DFT results

tetragonal CuTiSb (I4/mmm) | r2SCAN | g(EF): 0.51 per eV per atom